a free-standing (011) film of 5 cation layers cut from polar orthorhombic (Pmn21) HfO2, indexed on a 3.4 × 5.1 × 3.8 Å cell, with 2 × (O replaced by NH) on each face per 43 Å² cell; r²SCAN+rVV10 (remark: not checked against measurements; it may have no barrier to the lower form; sensitive to the arrangement of H; only metastable); vacuum level offset ΔE_vac (positive polar face minus negative polar face): -2.17 eV